Calculated properties

We ran r2SCAN on Fe₃CoAs₈ (P2/m) and found that its volume per atom is 15.3 Å³/atom.
When Ba₆Pt₂In (C2/m) is calculated with r2SCAN, the volume per atom is 39.6 Å³/atom.
We ran r2SCAN on μ-Nb₆Ni₇ and found that its volume per atom is 13.7 Å³/atom.
When MnGeS₃ (P2₁/c) is calculated with r2SCAN+rVV10, the volume per atom is 23.9 Å³/atom.
When Ca₂Ir₂In₃ (C2/m) is calculated with r2SCAN, the volume per atom is 22.3 Å³/atom.
We ran r2SCAN on PtAg₂Au₄ (C2/m) and found that its volume per atom is 17.6 Å³/atom.
We ran r2SCAN+rVV10 on RbCdP (P-6m2) and found that its volume per atom is 29.6 Å³/atom.
When RbLa2Br6 (C2/m) is calculated with r2SCAN+rVV10, the volume per atom is 33.0 Å³/atom.
When YRhBi (P-62m) is calculated with r2SCAN, the volume per atom is 22.2 Å³/atom.
When Ti2AuSn (I4/mmm) is calculated with r2SCAN, the volume per atom is 18.0 Å³/atom.
We ran r2SCAN+U on V₃O₃(PO₄)₂ (P2₁/c) and found that its volume per atom is 12.5 Å³/atom.
We ran r2SCAN+rVV10 on C₂₀H₁₆N₂O (P-1) and found that its volume per atom is 9.2 Å³/atom.